{"formula": "ZrSb", "sg": "P2₁3", "xc": "DFT (PBEsol)", "electrical resistivity of a square nanowire 8 nm wide at 300 K [μΩ-cm]": 41.3}
{"formula": "L12 scandium trialuminide", "sg": "Pm3̄m", "xc": "DFT (PBEsol)", "electrical resistivity of a square nanowire 8 nm wide at 300 K [μΩ-cm]": 26.1}
{"formula": "Li4Ni5Al9", "sg": "P-3m1", "xc": "DFT (PBEsol)", "electrical resistivity of a square nanowire 8 nm wide at 300 K [μΩ-cm]": 19.2}
{"formula": "Ti₃InB", "sg": "Pm3̄m", "xc": "DFT (PBEsol)", "electrical resistivity of a square nanowire 8 nm wide at 300 K [μΩ-cm]": 72.5}
{"formula": "NaCa₃N", "sg": "R3m", "xc": "DFT (PBEsol)", "electrical resistivity of a square nanowire 8 nm wide at 300 K [μΩ-cm]": 17.5}
{"formula": "W₂Ir₃Zn", "sg": "P6̄m2", "xc": "DFT (PBEsol)", "electrical resistivity of a square nanowire 8 nm wide at 300 K [μΩ-cm]": 13.1}
{"formula": "LaPt", "sg": "Cmcm", "xc": "DFT (PBEsol)", "electrical resistivity of a square nanowire 8 nm wide at 300 K [μΩ-cm]": 20.2}
{"formula": "CaSnAs", "sg": "P4/nmm", "xc": "DFT (PBEsol)", "electrical resistivity of a square nanowire 8 nm wide at 300 K [μΩ-cm]": 45.9}
{"formula": "LaNiN", "sg": "P4₂/mmc", "xc": "DFT (PBEsol)", "electrical resistivity of a square nanowire 8 nm wide at 300 K [μΩ-cm]": 109.3}
{"formula": "Zr₃InB", "sg": "Pm3̄m", "xc": "DFT (PBEsol)", "electrical resistivity of a square nanowire 8 nm wide at 300 K [μΩ-cm]": 92.3}
{"formula": "CsAuZn₂", "sg": "R3̄m", "xc": "DFT (PBEsol)", "electrical resistivity of a square nanowire 8 nm wide at 300 K [μΩ-cm]": 26.9}
{"formula": "scandium antimonide (ScSb)", "sg": "P6₃/mmc", "xc": "DFT (PBEsol)", "electrical resistivity of a square nanowire 8 nm wide at 300 K [μΩ-cm]": 48.4}
{"formula": "B20 PtAl", "xc": "DFT (PBEsol)", "electrical resistivity of a square nanowire 8 nm wide at 300 K [μΩ-cm]": 75.5}
{"formula": "SrRh₂B₂", "sg": "I4/mmm", "xc": "DFT (PBEsol)", "electrical resistivity of a square nanowire 8 nm wide at 300 K [μΩ-cm]": 47.0}
{"formula": "LiPd2H", "sg": "I4/mmm", "xc": "DFT (PBEsol)", "electrical resistivity of a square nanowire 8 nm wide at 300 K [μΩ-cm]": 9.7}
{"formula": "YPd5P", "sg": "P4/mmm", "xc": "DFT (PBEsol)", "electrical resistivity of a square nanowire 8 nm wide at 300 K [μΩ-cm]": 49.9}
{"formula": "LaPdAl₃", "sg": "I4mm", "xc": "DFT (PBEsol)", "electrical resistivity of a square nanowire 8 nm wide at 300 K [μΩ-cm]": 39.9}
{"formula": "aluminum diboride (AlB₂)", "sg": "P6/mmm", "xc": "DFT (PBEsol)", "electrical resistivity of a square nanowire 8 nm wide at 300 K [μΩ-cm]": 12.3}
{"formula": "Sc4AgC2I", "sg": "P-6m2", "xc": "DFT (PBEsol)", "electrical resistivity of a square nanowire 8 nm wide at 300 K [μΩ-cm]": 58.8}
{"formula": "InNbS₂", "sg": "P6₃/mmc", "xc": "DFT (PBEsol)", "electrical resistivity of a square nanowire 8 nm wide at 300 K [μΩ-cm]": 77.5}
{"formula": "SrCuH₃", "sg": "Pm3̄m", "xc": "DFT (PBEsol)", "electrical resistivity of a square nanowire 8 nm wide at 300 K [μΩ-cm]": 98.3}
{"formula": "Zr₂OsN₂", "sg": "I4/mmm", "xc": "DFT (PBEsol)", "electrical resistivity of a square nanowire 8 nm wide at 300 K [μΩ-cm]": 57.9}
{"formula": "PdAg", "sg": "P4/nmm", "xc": "DFT (PBEsol)", "electrical resistivity of a square nanowire 8 nm wide at 300 K [μΩ-cm]": 11.5}
{"formula": "LiRuP", "sg": "P4/nmm", "xc": "DFT (PBEsol)", "electrical resistivity of a square nanowire 8 nm wide at 300 K [μΩ-cm]": 30.3}